First-principles data

compound	space group	theory	remark	mixing energy relative to HfTe and SnTe in the P4/nmm structure [meV atom⁻¹]
HfSn3Te4	I4mm, No. 107	r2SCAN+rVV10	doubtful: the cell and its end members may not have kept one structure	231.5